optB86b-vdW run on V2CuAgO4 (space group P-6m2) finished: net magnetic moment μ = 0.12 μB per atom
BLYP run on Pd2Au (space group Immm) finished: density of electronic states g(E) within roughly 0.2 eV on either side of the Fermi level = 1.658 states/eV per atom, average electron speed at the Fermi level = 2.280 10⁵ m/s, structural energy difference relative to the I4/mmm form = 1.73 meV atom⁻¹
MACE-MPA-0 (machine-learned potential) run on SnPbSeTe (space group P63mc) (remark: doubtful: it includes the strain energy of another functional's geometry) finished: formation energy = -0.28 eV per atom
r2SCAN run on Sn3Si2 (space group R-3m) finished: length of lattice vector a = 4.329 angstrom, cell length c = 53.12 angstrom, mass density = 4.766 g/cm^3, average nearest-neighbour interatomic distance = 2.561 angstrom
r2SCAN+D3(BJ) run on VS2 (vanadium(IV) sulfide) (space group R-3m), (0001)-plane biaxial strain: +1.6%, cell clamped out of plane finished: min. optical phonon freq. at Γ (imag. as negative) = 155.2 1/cm
r2SCAN+SOC run on ZrHfCN (space group I-4m2) finished: density of electronic states g(E) within roughly 0.2 eV on either side of the Fermi level = 0.218 states/eV per atom
HSE06+D3(BJ) run on Hf2Zr2S5Te3 (space group Pm) finished: density of electronic states g(E) within roughly 0.4 eV on either side of the Fermi level = 0.111 states/eV per atom
r2SCAN run on VTaHfSi6 (space group P2) finished: average volume per atom = 14.3 Å^3/atom
r2SCAN run on VAg3Te4 (space group P-43m) finished: highest zone-center phonon frequency of the computed cell = 261.0 1/cm, Poisson's ratio (Hill) = 0.317, polycrystalline P-wave velocity = 2.371 km s⁻¹, transverse wave speed c_T in a polycrystalline solid = 1.227 km s⁻¹, Debye temperature derived from elastic moduli = 127.8 K
SevenNet-l3i5 (machine-learned potential) run on Si5C3SnGe (space group Cm) finished: Debye temperature derived from elastic moduli = 462.7 K
PBEsol run on Rh2Cu3 (space group R-3m), on the lattice of Au2Cu3 finished: direction-averaged resistivity scaling figure of merit (ρ_0λ) = 10.10 10⁻¹⁶ Ω m², ρλ figure of merit for basal-plane transport = 11.29 10⁻¹⁶ Ω m², c-axis resistivity scaling figure of merit (ρ_0λ) = 8.349 10⁻¹⁶ Ω m²
SevenNet-0 (machine-learned potential) run on Al3N2P (space group P3m1), strained +4.5% in shear between [0001] and [11-20] finished: min. optical phonon freq. at Γ (imag. as negative) = 55.32 1/cm